r2SCAN+rVV10 with HSE06 band edges gives an Al(100)/CaSnF$_6$(01$\bar{1}$2) Schottky contact (remark: this method failed a lab check: a barrier's change between two metals on one substrate) a φ$_{Bn}$ of 0.509 eV and a φ$_{Bp}$ of 7.46 eV. r2SCAN+rVV10 with HSE06 band edges predicts that a FeAl$_3$Si$_2$(001)/SrSnO$_3$(101) Schottky contact, lattice match 2 (remark: this method failed a lab check: a barrier's change between two metals on one substrate) has a φ$_{Bn}$ of -0.235 eV and a φ$_{Bp}$ of 3.81 eV. r2SCAN+rVV10 with HSE06 band edges gives an Ag(110)/IrAs$_3$(110) Schottky contact, lattice match 3 (remark: this method failed a lab check: a barrier's change between two metals on one substrate) a φ$_{Bn}$ of 1.07 eV and a φ$_{Bp}$ of -0.343 eV. r2SCAN+rVV10 with HSE06 band edges gives a Pd$_2$Si(0001)/MgO$_2$H$_2$(0001) Schottky contact (remark: this method failed a lab check: a barrier's change between two metals on one substrate) a φ$_{Bn}$ of 4.40 eV and a φ$_{Bp}$ of 2.14 eV. r2SCAN+rVV10 with HSE06 band edges predicts that a Ti$_2$C(100)/MgO(100) Schottky contact (remark: this method failed a lab check: a barrier's change between two metals on one substrate) has a φ$_{Bn}$ of 1.88 eV and a φ$_{Bp}$ of 4.81 eV. r2SCAN+rVV10 with HSE06 band edges gives a NbRu(111)/MoO$_3$(100) Schottky contact (remark: this method failed a lab check: a barrier's change between two metals on one substrate) a φ$_{Bn}$ of 0.179 eV and a φ$_{Bp}$ of 3.02 eV. r2SCAN+rVV10 with HSE06 band edges gives a MgCu$_2$(111)/CaSe(100) Schottky contact (remark: this method failed a lab check: a barrier's change between two metals on one substrate) a φ$_{Bn}$ of 0.816 eV and a φ$_{Bp}$ of 2.03 eV. r2SCAN+rVV10 with HSE06 band edges predicts that C2/m Ni3Sn4(100) on P63/mmc InGaO3(10-12) (remark: this method failed a lab check: a barrier's change between two metals on one substrate) has a φ$_{Bn}$ of 0.0577 eV and a φ$_{Bp}$ of 3.24 eV. r2SCAN+rVV10 with HSE06 band edges predicts that an Ag(111)/Li$_2$Te(111) Schottky contact (remark: this method failed a lab check: a barrier's change between two metals on one substrate) has a φ$_{Bn}$ of 1.20 eV and a φ$_{Bp}$ of 1.72 eV. r2SCAN+rVV10 with HSE06 band edges predicts that a Ru(0001)/MgO$_2$H$_2$(0001) Schottky contact (remark: this method failed a lab check: a barrier's change between two metals on one substrate) has a φ$_{Bn}$ of 4.88 eV and a φ$_{Bp}$ of 1.66 eV. r2SCAN+rVV10 with HSE06 band edges gives a Ti$_3$O(10$\bar{1}$0)/MgPdF$_6$(01$\bar{1}$2) Schottky contact (remark: this method failed a lab check: a barrier's change between two metals on one substrate) a φ$_{Bn}$ of 1.14 eV and a φ$_{Bp}$ of 3.09 eV. r2SCAN with HSE06 band edges predicts that a Gd$_3$Si$_5$/CdTe(110) Schottky contact (remark: this method failed a lab check: a barrier's change between two contacts on one III–V crystal; this method failed a lab check: a barrier's change between two nitrides or other such compounds on Si or Ge; 4f levels left out) has a φ$_{Bn}$ of 0.00919 eV and a φ$_{Bp}$ of 1.23 eV. r2SCAN with HSE06 band edges gives an In/InAs(110) Schottky contact (remark: this method failed a lab check: a barrier's change between two contacts on one III–V crystal; this method failed a lab check: a barrier's change between two nitrides or other such compounds on Si or Ge) a φ$_{Bn}$ of -0.298 eV and a φ$_{Bp}$ of 0.547 eV. r2SCAN+rVV10 with HSE06 band edges gives a V(110)/Mg$_3$Sb$_2$(0001) Schottky contact (remark: this method failed a lab check: a barrier's change between two metals on one substrate) a φ$_{Bn}$ of -0.288 eV and a φ$_{Bp}$ of 0.806 eV. r2SCAN+rVV10 with HSE06 band edges gives an In(101)/ZnTe(111)B Schottky contact, lattice match 2 (remark: this method failed a lab check: a barrier's change between two metals on one substrate) a φ$_{Bn}$ of 1.42 eV and a φ$_{Bp}$ of 0.614 eV. Experiment gives In on ZnTe a Schottky barrier for holes of 1 eV (film, 1e+18 carriers per cm³, p-type, N-doped, diode ideality factor near 2, capacitance-voltage). r2SCAN+rVV10 with HSE06 band edges predicts that an Al(111)/NiTiO$_3$(0001) Schottky contact (remark: this method failed a lab check: a barrier's change between two metals on one substrate) has a φ$_{Bn}$ of 0.956 eV and a φ$_{Bp}$ of 3.21 eV. r2SCAN+rVV10 with HSE06 band edges predicts that Pm-3m ScAl3(110) on P63/mmc LiO(10-10) (remark: this method failed a lab check: a barrier's change between two metals on one substrate) has a φ$_{Bn}$ of 0.788 eV and a φ$_{Bp}$ of 3.57 eV. r2SCAN+rVV10 with HSE06 band edges predicts that Fm-3m LuS(100) on Pnma SrSnO3(010) (remark: this method failed a lab check: a barrier's change between two metals on one substrate) has a φ$_{Bn}$ of -0.237 eV and a φ$_{Bp}$ of 3.81 eV. r2SCAN+rVV10 with HSE06 band edges predicts that V(110) on a HfO$_2$(110) (polar orthorhombic hafnia type) substrate has a φ$_{Bn}$ of 1.51 eV. r2SCAN+rVV10 with HSE06 band edges predicts that RuAl(110)/1L SnSe (remark: the sheet didn't stay whole; this method failed a lab check: a barrier's change between two contacts, against spectra) has a φ$_{Bn}$ of 0.638 eV and a φ$_{Bp}$ of 0.907 eV. r2SCAN+rVV10 with HSE06 band edges gives a Ti$_2$InN(10$\bar{1}$0)/BP(110) Schottky contact (remark: this method failed a lab check: a barrier's change between two metals on one substrate) a φ$_{Bn}$ of 0.964 eV and a φ$_{Bp}$ of 0.986 eV. r2SCAN+rVV10 with HSE06 band edges predicts that a FeCo(110)/rhombohedral CuAlO$_2$(01$\bar{1}$2) Schottky contact (remark: this method failed a lab check: a barrier's change between two metals on one substrate) has a φ$_{Bn}$ of 1.55 eV and a φ$_{Bp}$ of 1.94 eV. r2SCAN+rVV10 with HSE06 band edges gives a TiN(100)/Li$_3$P(0001) Schottky contact (remark: this method failed a lab check: a barrier's change between two metals on one substrate) a φ$_{Bn}$ of -0.218 eV and a φ$_{Bp}$ of 1.50 eV. r2SCAN+rVV10 with HSE06 band edges predicts that I4/mmm In(110) on Fm-3m CaO(100) (remark: this method failed a lab check: a barrier's change between two metals on one substrate) has a φ$_{Bn}$ of 2.04 eV and a φ$_{Bp}$ of 3.27 eV. r2SCAN+rVV10 with HSE06 band edges predicts that a NiGe(101)/LaOF(101) Schottky contact (remark: this method failed a lab check: a barrier's change between two metals on one substrate) has a φ$_{Bn}$ of 3.06 eV and a φ$_{Bp}$ of 3.33 eV. r2SCAN+rVV10 with HSE06 band edges predicts that a Ti$_3$AlN(100)/BP(100) Schottky contact (remark: this method failed a lab check: a barrier's change between two metals on one substrate) has a φ$_{Bn}$ of 0.987 eV and a φ$_{Bp}$ of 0.963 eV. r2SCAN+rVV10 with HSE06 band edges predicts that P-62m TaN(10-10) on R-3c GaF3(01-12) (remark: this method failed a lab check: a barrier's change between two metals on one substrate) has a φ$_{Bn}$ of 1.44 eV and a φ$_{Bp}$ of 6.32 eV. r2SCAN+rVV10 with HSE06 band edges gives a LaRh(010)/MgO(100) Schottky contact (remark: this method failed a lab check: a barrier's change between two metals on one substrate) a φ$_{Bn}$ of 2.36 eV and a φ$_{Bp}$ of 4.33 eV. r2SCAN with HSE06 band edges gives a Cd/BeTe(001) Schottky contact (remark: this method failed a lab check: a barrier's change between two contacts on one III–V crystal; this method failed a lab check: a barrier's change between two nitrides or other such compounds on Si or Ge) a φ$_{Bn}$ of 1.95 eV and a φ$_{Bp}$ of 0.460 eV. r2SCAN with HSE06 band edges predicts that Zr5Si3 on BP(110) (remark: this method failed a lab check: a barrier's change between two contacts on one III–V crystal; this method failed a lab check: a barrier's change between two nitrides or other such compounds on Si or Ge) has a φ$_{Bn}$ of 1.31 eV and a φ$_{Bp}$ of 0.636 eV. r2SCAN+rVV10 with HSE06 band edges gives P63/mcm Sc5Si3(10-10) on P63mc ZnO(11-20) (remark: this method failed a lab check: a barrier's change between two metals on one substrate) a φ$_{Bn}$ of -0.0617 eV and a φ$_{Bp}$ of 2.58 eV. r2SCAN+rVV10 with HSE06 band edges gives an Y$_2$C$_3$(100)/CaSe(100) Schottky contact (remark: this method failed a lab check: a barrier's change between two metals on one substrate) a φ$_{Bn}$ of 1.20 eV and a φ$_{Bp}$ of 1.65 eV.